ωB97M-V//r2SCAN+rVV10 run on Ge(100)-(2×1):H with one H per dimer atom, reaction AsH3 → AsH2* + H*, lateral cell area: 1.28 nm² (remark: not checked against measurements) finished: reaction energy (from the separated reactants to the adsorbed products) = 0.31 eV
rev-vdW-DF2//r2SCAN+rVV10 run on Mo(110), with half a layer of O in threefold hollows (2×1), reaction Ru(EtCp)2 → C14H17Ru* + H* (by C-H scission, with the H going to the surface's O; Ru(EtCp)2 = bis(ethylcyclopentadienyl)ruthenium), 1.12 nm² cell (remark: not checked against measurements) finished: reaction energy (from the separated reactants to the adsorbed products) = -0.72 eV
r2SCAN+rVV10 run on β-Si3N4(0001) with Si-H and NH surface densities of 6.0 and 6.0 nm⁻², reaction Si-H* + Hf(NMe2)4 → Si-NMe2* + HfH(NMe2)3 (Hf(NMe2)4 = tetrakis(dimethylamido)hafnium), lateral cell area: 1.50 nm² (remark: not checked against measurements) finished: reaction energy (from the separated reactants to the adsorbed products) = -0.04 eV, reaction energy (from the separated reactants to the separated products) = 0.26 eV, desorption energy of the gaseous product = 0.30 eV
rev-vdW-DF2//r2SCAN+rVV10 run on bare Rh(111), reaction Ru(EtCp)2 → C14H17Ru* + H* (by C-H scission; Ru(EtCp)2 = bis(ethylcyclopentadienyl)ruthenium) at a full inhibitor layer of butanethiol (bound by BuSH → C4H9S* + ½ H2; 7.0 per nm²), less one molecule per cell,, 0.99 nm² cell (remark: not checked against measurements; its electronic state is in doubt; r2SCAN+rVV10's magnetism here may be an artefact; the reference layer relaxed to a lower form) finished: reaction energy (from the separated reactants to the adsorbed products) = 3.00 eV
r2SCAN+rVV10 run on TiN(100) (clean surface), reaction TiI4 → TiI3* + I* at a full inhibitor layer of aniline (bound by aniline → C6H6N* + ½ H2; 4.5 per nm²), lateral cell area: 1.78 nm² (remark: not checked against measurements) finished: reaction energy (from the separated reactants to the adsorbed products) = 0.47 eV
r2SCAN+rVV10 run on Si(100)-(2×1), with one NH2 and one H on each dimer, and every NH2 on the same side of the row, reaction Ru(tmm)(CO)3 → Ru(tmm)(CO)2* + CO (Ru(tmm)(CO)3 = tricarbonyl(trimethylenemethane)ruthenium) at a full inhibitor layer of butanethiol (bound by BuSH + NH2* → C4H9S* + NH3; 3.4 per nm²), less one molecule per cell,, 1.18 nm² cell (remark: not checked against measurements) finished: reaction energy (from the separated reactants to the adsorbed products) = 1.11 eV
rev-vdW-DF2//r2SCAN+rVV10 run on bare Co(0001) slab, reaction C6H17N2Si* → CH2* + C5H15N2Si* at a full inhibitor layer of bis(dimethylamino)dimethylsilane (bound by SiMe2(NMe2)2 → SiC6H17N2* + ½ H2; 0.7 per nm²), lateral cell area: 1.47 nm² (remark: r2SCAN+rVV10 missed its lab check on layers' densities and losses; the products may lie far above their lowest places) finished: reaction energy (to the adsorbed products) = -0.12 eV
r2SCAN+rVV10 run on bare Cu(111) slab, reaction Ru(tmm)(CO)3 → Ru(CO)3* + tmm* (Ru(tmm)(CO)3 = tricarbonyl(trimethylenemethane)ruthenium), lateral cell area: 0.88 nm² (remark: not checked against measurements) finished: reaction energy (from the separated reactants to the adsorbed products) = -1.66 eV
r2SCAN+rVV10 run on hydroxylated monoclinic HfO2(-111) surface with 2.3 terminal and 2.3 bridging OH groups per nm², reaction [C6H6N]* + MoCl5 → Cl* + [C6H6N]MoCl4 at a full inhibitor layer of aniline (bound by aniline + OH* → C6H6N* + H2O; 4.6 per nm²), lateral cell area: 1.31 nm² (remark: not checked against measurements) finished: reaction energy (from the separated reactants to the adsorbed products) = -1.45 eV, reaction energy (from the separated reactants to the separated products) = -0.68 eV
r2SCAN+rVV10 run on a-InGaZnO4 with a surface OH coverage of 6.9 per nm², reaction O-H* + HfCp(NMe2)3 → O-Hf(NMe2)3* + CpH (HfCp(NMe2)3 = (cyclopentadienyl)tris(dimethylamido)hafnium), lateral cell area: 1.16 nm² (remark: not checked against measurements; one patch of a glass that a learned potential made; the slab has a lower form) finished: reaction energy (from the separated reactants to the adsorbed products) = -2.22 eV, reaction energy (from the separated reactants to the separated products) = -1.87 eV, reaction energy (from the separated reactants to the separated products, with the surface annealed) = -2.18 eV, desorption energy of the gaseous product = 0.35 eV
HSE06-D3(BJ)//r2SCAN+rVV10 run on wz-CoO(0001) with 5.7 bridging OH nm⁻², as a model of the native oxide on cobalt, reaction O-H* + Ru(tmm)(CO)3 → O-Ru(CO)3(tmm·H)* (Ru(tmm)(CO)3 = tricarbonyl(trimethylenemethane)ruthenium) at a full inhibitor layer of aniline (bound by aniline + OH* → C6H6N* + H2O; 3.6 per nm²), less one molecule per cell,, lateral cell area: 1.40 nm² (remark: not checked against measurements; other bonds change too) finished: reaction energy (from the separated reactants to the adsorbed products) = 0.06 eV
HSE06-D3(BJ)//r2SCAN+rVV10 run on a-SiO2 with a surface OH coverage of 4.1 per nm², reaction [C4H12NSi]* + Mo(MeCp)(CO)2(NO) → [C4H12NSi]Mo(MeCp)(CO)(NO)* + CO (Mo(MeCp)(CO)2(NO) = dicarbonyl(methylcyclopentadienyl)(nitrosyl)molybdenum) at a full inhibitor layer of bis(dimethylamino)dimethylsilane (bound by SiMe2(NMe2)2 + H* → SiC4H12N* + C2H7N; 2.1 per nm²), lateral cell area: 1.45 nm² (remark: not checked against measurements; one patch of a glass that a learned potential made; the slab has a lower form) finished: reaction energy (from the separated reactants to the adsorbed products) = 0.54 eV, reaction energy (from the separated reactants to the separated products) = 0.74 eV
rev-vdW-DF2//r2SCAN+rVV10 run on bare Ru(0001) slab, reaction [C6H6O3P]* + Ru(tmm)(CO)3 → [C6H6O3P]Ru(tmm)(CO)2* + CO (Ru(tmm)(CO)3 = tricarbonyl(trimethylenemethane)ruthenium) at a full inhibitor layer of phenylphosphonic acid (bound by PhPO3H2 → PC6H6O3* + ½ H2; 1.9 per nm²), lateral cell area: 1.57 nm² (remark: not checked against measurements) finished: reaction energy (from the separated reactants to the adsorbed products) = 0.70 eV, reaction energy (from the separated reactants to the separated products) = 1.07 eV
rev-vdW-DF2//r2SCAN+rVV10 run on hydroxylated monoclinic ZrO2(-111), with 4.5 bridging OH per nm², reaction O-H* + Ru(EtCp)(dmpd) → O-Ru(EtCp)* + Hdmpd (Ru(EtCp)(dmpd) = (2,4-dimethylpentadienyl)(ethylcyclopentadienyl)ruthenium), 1.33 nm² cell (remark: not checked against measurements) finished: reaction energy (from the separated reactants to the adsorbed products) = -0.33 eV, reaction energy (from the separated reactants to the separated products) = 0.43 eV, desorption energy of the gaseous product = 0.76 eV
HSE06-D3(BJ)//r2SCAN+rVV10 with a ωB97M-V cluster correction run on Si0.5Ge0.5(100)-(2×1), with one H on each dimer atom, reaction Si-H* + MoOCl4 → Si-Cl* + MoHOCl3, 1.22 nm² cell (remark: not checked against measurements; one random arrangement of the alloy) finished: reaction energy (from the separated reactants to the separated products) = -0.55 eV
rev-vdW-DF2//r2SCAN+rVV10 run on Ru(0001) surface covered by disordered RuO2 with 3.8 OH/nm² (Ru native-oxide model), reaction Mo(NtBu)2(NMe2)2 → C12H29MoN4* + H* (by C-H scission; Mo(NtBu)2(NMe2)2 = bis(tert-butylimido)bis(dimethylamido)molybdenum), lateral cell area: 1.57 nm² (remark: not checked against measurements; its electronic state is in doubt; one patch of a glass that a learned potential made) finished: reaction energy (from the separated reactants to the adsorbed products, with the surface annealed) = -2.19 eV
ωB97M-V//r2SCAN+rVV10 run on amorphous WO3 with 4.1 OH per nm² (a model of tungsten's native oxide), carrying the product of MoO2(acac)2 → MoO2(acac)* + acac*, reaction MoO2(acac)* + H2 → MoHO2* + Hacac, 1.46 nm² cell (remark: not checked against measurements; a structure isn't fully relaxed; one patch of a glass that a learned potential made; the precursor's own reaction is doubtful) finished: reaction energy (from the separated reactants to the separated products) = 1.41 eV, desorption energy of the gaseous product = 0.48 eV
ωB97M-V//r2SCAN+rVV10 run on amorphous MoO3 surface bearing 4.1 OH groups per square nanometer, a model of the native oxide on Mo metal, reaction C2H3O2* + H2O → AcOH + OH* at a full inhibitor layer of acetic acid (bound by AcOH + OH* → C2H3O2* + H2O; 4.1 per nm²), lateral cell area: 1.46 nm² (remark: r2SCAN+rVV10 missed its lab check on layers' densities and losses; one patch of a glass that a learned potential made) finished: reaction energy (from the separated reactants to the separated products) = -0.20 eV
optB88-vdW//r2SCAN+rVV10 run on amorphous Ta2O5 with 4.7 OH·nm⁻² following the surface reaction O-H* + Mo(C6H6)2 → O-Mo(C6H6)(C6H6·H)*, reaction Mo(C6H6)(C6H6·H)* + H2 → MoH(C6H6)(C6H6·H)* + H* (with that H on an atom that held the fragment), lateral cell area: 1.27 nm² (remark: not checked against measurements; a product has no bond to the surface, and might desorb; one patch of a glass that a learned potential made; other bonds change too; the slab has a lower form) finished: reaction energy (from the separated reactants to the adsorbed products) = 0.07 eV
rev-vdW-DF2//r2SCAN+rVV10 run on clean (010) surface of orthorhombic NiSi (Pnma, b < a and b < c), reaction MoO2Cl2 → MoO2Cl* + Cl*, lateral cell area: 1.13 nm² (remark: not checked against measurements; the slab has a lower form) finished: reaction energy (from the separated reactants to the adsorbed products) = -3.19 eV
rev-vdW-DF2//r2SCAN+rVV10 run on hexagonal-phase La2O3(0001) hydroxylated to 10.0 OH groups/nm², reaction [C6H6N]* + HfCl4 → Cl* + [C6H6N]HfCl3 at a full inhibitor layer of aniline (bound by aniline + OH* → C6H6N* + H2O; 3.3 per nm²), less one molecule per cell,, lateral cell area: 1.20 nm² (remark: not checked against measurements; in the adsorbed product the ligand only bridges to the surface; the slab has a lower form; the surface has many forms, and lower ones may exist) finished: reaction energy (from the separated reactants to the adsorbed products) = -1.30 eV
HSE06-D3(BJ)//r2SCAN+rVV10 run on model native oxide of Cu: Cu2O(100), bridging OH coverage 5.6 per nm², reaction C2H5O* + H2O → EtOH + OH* at a full inhibitor layer of ethanol (bound by EtOH + OH* → C2H5O* + H2O; 5.6 per nm²), lateral cell area: 1.43 nm² (remark: r2SCAN+rVV10 missed its lab check on layers' densities and losses; the gaseous product is hardly bound there) finished: reaction energy (from the separated reactants to the adsorbed products) = 0.35 eV
rev-vdW-DF2//r2SCAN+rVV10 run on bare W(110), reaction AlMe3 → C3H8Al* + H* (by C-H scission; AlMe3 = trimethylaluminium) at a full inhibitor layer of butanethiol (bound by BuSH → C4H9S* + ½ H2; 6.1 per nm²), less one molecule per cell,, 1.48 nm² cell (remark: not checked against measurements; other bonds change too; the inhibitors move aside, over an unknown barrier; the reference layer relaxed to a lower form) finished: reaction energy (from the separated reactants to the adsorbed products) = -1.21 eV
ωB97M-V//r2SCAN+rVV10 run on GaN(0001), with OH on three in four of the top Ga atoms and H2O on the rest, reaction O-H* + MoF6 → O-MoF5* + HF, 1.05 nm² cell (remark: not checked against measurements; the polar slab has an unscreened field; the slab has a lower form) finished: reaction energy (from the separated reactants to the adsorbed products) = -1.16 eV, reaction energy (from the separated reactants to the separated products) = -0.46 eV, reaction energy (from the separated reactants to the separated products, with the surface annealed) = -0.88 eV, desorption energy of the gaseous product = 0.70 eV
optB88-vdW//r2SCAN+rVV10 run on bare cubic TaN(100), distorted, reaction MoO2Cl2 → MoOCl2* + O* at a full inhibitor layer of aniline (bound by aniline → C6H6N* + ½ H2; 3.9 per nm²), 1.54 nm² cell (remark: not checked against measurements; its electronic state is in doubt; other bonds change too; the ideal slab's distortion is peculiar to this cell) finished: reaction energy (from the separated reactants to the adsorbed products) = -3.06 eV
ωB97M-V//r2SCAN+rVV10 run on product state of O-H* + Ru(EtCp)(NC4H4) → O-Ru(EtCp)* + pyrrole on a-Al2O3 at 7.2 OH nm⁻², reaction Ru(EtCp)* + H2 → RuH* + EtCpH, lateral cell area: 1.11 nm² (remark: not checked against measurements; one patch of a glass that a learned potential made; the precursor's own reaction is doubtful; the reference surface relaxed to a lower form; the slab has a lower form) finished: reaction energy (from the separated reactants to the separated products) = 3.50 eV, reaction energy (from the separated reactants to the separated products, with the surface annealed) = 3.05 eV
optB88-vdW//r2SCAN+rVV10 run on bare Ta(110), reaction Hf(NMe2)4 → C8H23HfN4* + H* (by C-H scission; Hf(NMe2)4 = tetrakis(dimethylamido)hafnium), 1.23 nm² cell (remark: not checked against measurements) finished: reaction energy (from the separated reactants to the adsorbed products, with the surface annealed) = -4.19 eV